GeHf2O8Si (#65), neutral O-site vacancy (V(O)) (next to 1 Ge, 1 Hf and 1 Si), 24-atom host supercell, chemical potentials taken from the elemental phases by r2SCAN (remark: doubtful) -> formation energy 4.01 eV
AlCu8 (#139) by r2SCAN -> cell volume per atom 11.7 Å³ per atom